Calculated properties

## AlZn4Pd5 (space group P4/mmm), (110) surface plane, thickness t = 4.4 Å
HSE12s results
electronic DOS in a window of about ±0.2 eV centered on the Fermi energy: 0.361 states/eV per atom

## ZrSc2N2 (space group R-3m)
HSEsol results
electronic DOS in a window of about ±0.2 eV centered on the Fermi energy: 0.399 states/eV per atom

## VIrGa (space group P-62m), (10-10) surface, 12.4 Å film
HSE06 hybrid DFT results
remark: doubtful: the cells may be in different spin or electronic states, so their differences needn't come from the stated change
electronic DOS in a window of about ±0.2 eV centered on the Fermi energy: 0.500 states/eV per atom

## Ti2Te (space group I4/mmm), (001) surface plane, thickness t = 13.1 Å
r2SCAN meta-GGA results
electronic DOS in a window of about ±0.2 eV centered on the Fermi energy: 1.116 states/eV per atom

## ZnAuTi4C2 (space group P-6m2), (11-20) surface plane, thickness t = 4.5 Å
r²SCAN+SOC results
electronic DOS in a window of about ±0.2 eV centered on the Fermi energy: 0.739 states/eV per atom

## MoTiGe4 (space group F222), (110) surface plane, thickness t = 8.5 Å
r2SCAN meta-GGA results
electronic DOS in a window of about ±0.2 eV centered on the Fermi energy: 0.455 states/eV per atom

## Zn2Ni4La (space group I4/mmm), (101) surface plane, thickness t = 11.7 Å
WC results
electronic DOS in a window of about ±0.2 eV centered on the Fermi energy: 0.684 states/eV per atom

## Ru2SrSiP (space group I4mm)
r²SCAN+D3(BJ)-ATM results
electronic DOS in a window of about ±0.2 eV centered on the Fermi energy: 0.427 states/eV per atom

## BiRu2O6 (space group P-31m)
BLYP results
electronic DOS in a window of about ±0.2 eV centered on the Fermi energy: 0.799 states/eV per atom

## RuHfSi (space group Pnma), (100) surface plane, thickness t = 6.4 Å
BLYP results
electronic DOS in a window of about ±0.2 eV centered on the Fermi energy: 0.978 states/eV per atom

## Pt6Cr2B (space group Fm-3m), (111) surface plane, thickness t = 18.4 Å
DFT (PBEsol) results
electronic DOS in a window of about ±0.2 eV centered on the Fermi energy: 0.921 states/eV per atom
spin polarisation near the Fermi level: 71.44 %
highest spin moment of any atom: 3.386 Bohr magnetons

## AlTaTi, thin film exposing the (10-10) face, thickness ~8 Å, Ga replacing the outermost Al atoms
DFT (PBEsol) results
electronic DOS in a window of about ±0.2 eV centered on the Fermi energy: 0.928 states/eV per atom

## Sn2InTe3 (space group P-3m1)
r2SCAN meta-GGA results
electronic DOS in a window of about ±0.2 eV centered on the Fermi energy: 0.357 states/eV per atom

## BiAu, thin film exposing the (001) face, thickness ~12 Å, Pd replacing the outermost Au atoms
DFT (PBEsol) results
remark: doubtful
electronic DOS in a window of about ±0.2 eV centered on the Fermi energy: 0.578 states/eV per atom

## AlNi2Pt6, thin film exposing the (001) face, roughly 8 angstroms thick, using the ordered phase's crystallographic axes
rMS-RPBEl results
electronic DOS in a window of about ±0.2 eV centered on the Fermi energy: 0.977 states/eV per atom
spin polarisation near the Fermi level: -21.64 %
highest spin moment of any atom: 0.814 Bohr magnetons

## RuMoGe4 (space group P2_1/m), (100) surface plane, thickness t = 18.9 Å
OFR2 results
electronic DOS in a window of about ±0.2 eV centered on the Fermi energy: 0.392 states/eV per atom